| Compound | Symmetry | Case | Functional | Remark | Result |
|---|---|---|---|---|---|
| dissociative electron capture by gaseous IrH(CO)₂ to form the IrH(CO)⁻ anion and neutral CO | - | - | ωB97M-V//ωB97X-D3(BJ) | not checked against measurements; includes a large, rough spin-orbit shift | reaction threshold energy from thermochemistry at 0 K -0.10 eV |
| reaction Ti(Cp)* + H* → Ti* + CpH* on Al-terminated Al3Ti(110) | - | - | optB88-vdW//rev-vdW-DF2 | the same calculation in rev-vdW-DF2 missed its lab check; the saddle is only one stage's, and another may be higher; DFT didn't follow the whole path | reaction barrier referenced to the separately adsorbed reactants 2.76 eV |
| glassy InGaZnO₄ | - | Zn atom (bonded to 6 O; to 4 O without the defect; 2.45 Å from the defect) at interstitial H (charge +1; as a hydroxyl; nearest metals Zn at 2.5 Å, Zn at 2.5 Å, In at 2.6 Å, In at 2.8 Å and In at 3.1 Å) | LAK on r2SCAN geometries | such values missed their lab check; a learned potential made the glass; includes a lasting rearrangement of the glass | ⁶⁷Zn C_Q -21.3 MHz |
| C | Fd3̄m, no. 227 | Ga_C center, charge-state-specific ground-state geometry | DD-r2SCAN | - | isotropic elastic dipole in charge state -1 with the Fermi level at the VBM (positive for lattice expansion) 31.8 eV |